First-principles data

r²SCAN gives Cs1 Li4 O8 Rb3 Si2 (space group #1) (remark: doubtful) a directionally averaged hole effective mass (harmonic mean) of 4.019 m₀. r²SCAN predicts that InAlPSb (space group Cc) has a directionally averaged hole effective mass (harmonic mean) of 0.191 m₀. HISS+SOC gives Al5 As4 Ga1 In2 Sb4 (space group #1) a directionally averaged hole effective mass (harmonic mean) of 0.207 m₀ and a ΔH_mix relative to Al5Ga3Sb4As4 (Cm) and Al5In3Sb4As4 (Cm) of 3.858 meV/atom. OFR2 gives Co4 Ge3 Nb4 Si1 (space group #215) (remark: doubtful) a directionally averaged hole effective mass (harmonic mean) of 0.586 m₀. SG4 predicts that LiNbO3-type MgTiO3 has a directionally averaged hole effective mass (harmonic mean) of 1.877 m₀. LDA (VWN) predicts that Lu1 Po6 Rb3 Sc2 (space group #12) has a directionally averaged hole effective mass (harmonic mean) of 0.188 m₀. r²SCAN gives K2 Se1 Sn1 Te1 (space group #11) a directionally averaged hole effective mass (harmonic mean) of 0.444 m₀. r²SCAN gives ordered Mg0.2Cd0.8O (space group #82) a directionally averaged hole effective mass (harmonic mean) of 0.472 m₀. LDA gives ordered PbS0.2Te0.8 (space group #166) a directionally averaged hole effective mass (harmonic mean) of 0.110 m₀. r²SCAN predicts that Li6NCl3 (space group P-3m1) has a directionally averaged hole effective mass (harmonic mean) of 1.236 m₀. r²SCAN predicts that Lu4 O1 S3 Te3 (space group #5) has a directionally averaged hole effective mass (harmonic mean) of 0.406 m₀ and a median optical transition energy of 4.503 eV. r²SCAN predicts that a nanosheet of ordered PbS0.5Te0.5 has a directionally averaged hole effective mass (harmonic mean) of 0.433 m₀. r²SCAN+D3(BJ) predicts that Hf1 S4 Se8 Sn2 Zr3 (space group #8) has a directionally averaged hole effective mass (harmonic mean) of 0.297 m₀ and a ΔH_mix relative to Hf2SnS2Se4 (P3m1) and Zr2SnS2Se4 (P3m1) of 1.086 meV/atom. MS0 gives Y2Sc2Cu4O4TeSe3 (space group I4mm) (remark: doubtful) a directionally averaged hole effective mass (harmonic mean) of 0.618 m₀. rVV10 predicts that a nanosheet of Ag1 Ga1 P2 S6 (space group #5) (2 layers) has a directionally averaged hole effective mass (harmonic mean) of 0.869 m₀. r²SCAN predicts that Cd4 Mg1 S3 Se2 (space group #8) has a directionally averaged hole effective mass (harmonic mean) of 0.449 m₀. r²SCAN+SOC gives Ga2Al2NP3 (space group Cm) a directionally averaged hole effective mass (harmonic mean) of 0.288 m₀. LDA predicts that Sc1 Si1 Te3 (space group #162) has a directionally averaged hole effective mass (harmonic mean) of 0.282 m₀. rVV10 predicts that Ga2 S3 (space group #36) has a directionally averaged hole effective mass (harmonic mean) of 0.763 m₀. r²SCAN+rVV10 predicts that As1 O8 Sb1 Sr1 Zr1 (space group #8) (remark: doubtful) has a directionally averaged hole effective mass (harmonic mean) of 4.153 m₀. HSE06 gives As1 H3 K3 Na3 P2 (space group #146) a directionally averaged hole effective mass (harmonic mean) of 0.920 m₀ and a ΔH_mix relative to KNaPH (P3m1) and KNaAsH (P3m1) of 0.646 meV/atom. HSE06 gives Ca1 N2 Sr1 Zn1 (space group #107) (remark: doubtful) a directionally averaged hole effective mass (harmonic mean) of 0.771 m₀. PBEsol+D3(BJ) predicts that As1 B3 P1 Sb1 (space group #8) has a directionally averaged hole effective mass (harmonic mean) of 0.249 m₀. vdW-DF gives O1 Pb1 (space group #62) (remark: doubtful) a directionally averaged hole effective mass (harmonic mean) of 1.548 m₀. AM05 predicts that Cd1 Mg2 O8 Zn5 (space group #6) has a directionally averaged hole effective mass (harmonic mean) of 0.701 m₀ and a ΔH_mix relative to Mg3Zn5O8 (Pm) and Cd3Zn5O8 (Pm) of -0.668 meV/atom. rev-vdW-DF2 gives S2 Se1 Te5 W4 (space group #8) a directionally averaged hole effective mass (harmonic mean) of 1.856 m₀ and a ΔH_mix relative to W4Se3Te5 (Cm) and W4S3Te5 (Cm) of 1.233 meV/atom. rVV10 gives a sheet of Mo3S2Se4 (space group Cm) (1 layer) a directionally averaged hole effective mass (harmonic mean) of 0.672 m₀. r²SCAN+SOC predicts that Al1 As1 Ga1 In1 P2 (space group #5) has a directionally averaged hole effective mass (harmonic mean) of 0.237 m₀ and a ΔH_mix relative to InAl2P2As (Imm2) and InGa2P2As (Imm2) of 1.835 meV/atom. LDA gives Bi1 Ca2 Pb2 S1 Sb1 (space group #107) a directionally averaged hole effective mass (harmonic mean) of 0.209 m₀. HSE06 predicts that a sheet of CaSn2Br6 (space group C2/m) (3 layers) (remark: doubtful) has a directionally averaged hole effective mass (harmonic mean) of 1.379 m₀. r²SCAN predicts that Mg1 S1 (space group #36) has a directionally averaged hole effective mass (harmonic mean) of 0.750 m₀, a Voigt–Reuss–Hill shear modulus of 21.11 GPa, an E_VRH of 56.77 GPa, a VRH Poisson's ratio of 0.345, a polycrystalline longitudinal sound velocity of 6.553 km s⁻¹ and a polycrystalline shear wave velocity of 3.191 km s⁻¹. LDA gives CaCu3SiGe3O12 (space group R-3) (remark: doubtful) a directionally averaged hole effective mass (harmonic mean) of 4.867 m₀.